Computed values

[GFN1-xTB (tight binding)] hexagonal NbSSe in P6̄m2, hexagonal, P6̄m2 chemical order, 35% hetero-pairs: cell volume per atom = 16.2 Å3/atom